Crystal, Space group, System, Theory, Remark, Result
KGaSnSeS₃, No. 1, keeping the KGaGeSeS₃ lattice, r2SCAN meta-GGA, -, calculated smallest direct gap 2.409 eV
ordered Ga₀.₂Al₀.₈As₀.₈Sb₀.₂, No. 119, -, evGW0@PBEsol, -, calculated smallest direct gap 1.611 eV
InAlMo2O8, P-3m1, +1% biaxial strain in the (0001) plane, DD-r²SCANH, -, calculated band gap 5.17 eV
AgAlO₂, No. 194, +1.5% biaxial (112̄0) strain at constant perpendicular cell length, GAM, -, lowest optical phonon at the zone centre (negative if imaginary) 53.35 cm⁻¹; mean electronic relative permittivity 5.436; long-wavelength refractive index (mean over directions) 2.332
MgSnO₃, No. 11, biaxially strained by -3% in the (001) plane, MACE-MPA-0+D3(BJ) (machine-learned potential), without LO-TO splitting, top optical phonon 734 cm⁻¹
Hf₂V₃Ni, No. 166, -, r2SCAN meta-GGA, -, volume 15.5 Å³ per atom
Ca₂Zr₂PbGeO₁₀, No. 1, -, r2SCAN meta-GGA, -, mean electronic relative permittivity 4.189; long-wavelength refractive index (mean over directions) 2.047
ordered ZnSn₀.₅Si₀.₅As₂, No. 121, -, MACE-MPA-0 (machine-learned potential), -, shear modulus (Hill average) 28.26 GPa; Young's modulus (Hill average) 74.23 GPa; elastic constant C11 89.30 GPa; elastic constant C12 52.99 GPa; elastic constant C13 53.23 GPa; elastic constant C33 99.44 GPa
Ta3SnPb2Se6, P-62m, -, DFT-LDA, -, density of states within about 0.4 eV of the Fermi level 0.429 states/eV per atom
BaRhCoP2, I-4m2, -, TASK, -, density of states within about 0.2 eV of the Fermi level 0.797 states/eV per atom
MgPSe2Br, C2/m, -, M06-SX, -, calculated smallest direct gap 1.656 eV
MgHgTe2, Pmn21, at 1 GPa, r²SCAN+SOC, -, volume 33.6 Å³ per atom
CdHfN₂, No. 166, biaxially strained by +1.6% in the (0001) plane, SCAN+rVV10, -, calculated smallest direct gap 2.528 eV
SiGe7, P-4m2, -3% uniaxial strain along [110], PET-OMAD-S (machine-learned potential), -, "energy relative to the unstrained cell 4.777 meV/atom; uniaxial stress, positive in tension -2.225 GPa"
Cs₄BeAs₂, No. 166, keeping the Cs₄BeP₂ lattice, DFT (PBEsol), -, lowest optical phonon at the zone centre (negative if imaginary) 30.52 cm⁻¹; mean electronic relative permittivity 5.440; long-wavelength refractive index (mean over directions) 2.332
CaAlGaSe₄, No. 40, -, MACE-MPA-0 (machine-learned potential), -, bulk modulus 35 GPa